Computed values

formula	space group	case	method	remark	result	measured
Al3BN2P2	P-4m2	-	GGA-PBEsol	doubtful: the gap is so narrow that the bands may be inverted	hole effective mass (harmonic mean over directions) 0.423 mₑ	-
CuAu-ordered GaAlAs2	P-4m2	+1.6% uniaxial strain along [001]	GGA-PBEsol	-	hole effective mass (harmonic mean over directions) 0.144 mₑ; Hill shear modulus 41.03 GPa; Young's modulus (Voigt–Reuss–Hill average) 102.7 GPa; single-crystal elastic constant C11 133.3 GPa; single-crystal elastic constant C12 24.46 GPa	-
2H-AlN	-	biaxial ε_∥ = +2%, (0001) plane	revPBE	-	hole effective mass (harmonic mean over directions) 0.646 mₑ	-
BaMg₂Sb₂	#164	at 1.5 gigapascals	LAK	-	hole effective mass (harmonic mean over directions) 0.280 mₑ	-
spinel HgAl₂S₄	-	-	DFT-LDA	doubtful	hole effective mass (harmonic mean over directions) 0.292 mₑ	-
InGaN2	P3m1	-	GLLB-SC	-	hole effective mass (harmonic mean over directions) 0.339 mₑ	-
zinc-blende GaP	F-43m	-0.8% biaxial strain in the (001) plane	GGA-PBE	-	hole effective mass (harmonic mean over directions) 0.200 mₑ; energy relative to the unstrained structure 1.128 meV/atom; average in-plane normal stress (+ tensile, − compressive) -1.094 GPa	unstrained GaP (F-43m): hole mass = 0.5 m_e (298 K)
ordered Ga₀.₅Al₀.₅N	#156	biaxial ε_∥ = -2.4%, (0001) plane	GGA-PBEsol	-	hole effective mass (harmonic mean over directions) 0.584 mₑ; Hill shear modulus 113.0 GPa; Young's modulus (Voigt–Reuss–Hill average) 290.6 GPa; single-crystal elastic constant C11 402.5 GPa; single-crystal elastic constant C12 169.4 GPa	-
ferroelectric LiNbO₃	-	-	LAK	-	hole effective mass (harmonic mean over directions) 1.894 mₑ	-
KZnSb	#187	-	AM05	-	hole effective mass (harmonic mean over directions) 0.119 mₑ	-
CaCN₂	#166	at 4 gigapascals	GGA-PBEsol	-	hole effective mass (harmonic mean over directions) 0.780 mₑ; single-crystal elastic constant C11 118.8 GPa; single-crystal elastic constant C12 53.96 GPa; single-crystal elastic constant C13 76.03 GPa; single-crystal elastic constant C33 247.3 GPa	-
β-cristobalite SiO₂	#122	at 4 gigapascals	r²SCAN	doubtful	hole effective mass (harmonic mean over directions) 5.111 mₑ	-